Hg$_{3}$Re$_{2}$O$_{8}$ (P$\bar{1}$), spin polarisation off / r²SCAN+rVV10 / ρ 7.85 g/cm3 / cohesive energy 4.46 eV/atom